Computed values

Q: What does DFT (r2SCAN) give for rhombohedral SrNi₁₂B₆ (No. 166)?
A: The colour CIELAB (L*) is 79, the colour CIELAB (a*) is 1, the colour CIELAB (b*) is 6 and the colour CIELAB (C*) is 6.